[r²SCAN molecular dynamics] SiC (F-43m), C recoil, bonded to 4 Si, 184-atom cell at 0 K, kicked along [0.32 -0.48 1], 26° from pointing at a bonded neighbour, on a line that passes 0.8 Å from the Si atom 1.7 Å ahead, one trajectory after a recoil of 39.1 eV: recoil atom kinetic energy after 270.98 fs = 0.27 eV
[r²SCAN molecular dynamics] Si (Fd-3m), Si recoil, bonded to 4 Si, 144-atom cell at 0 K, kicked along [0.72 1 0.27], 24° from pointing at a bonded neighbour, on a line that passes 1.0 Å from the Si atom 2.1 Å ahead, one trajectory after a recoil of 20.6 eV: recoil atom kinetic energy after 37.39 fs = 3.36 eV, recoil atom kinetic energy after 54.74 fs = 0.67 eV, recoil atom kinetic energy after 85.55 fs = 0.12 eV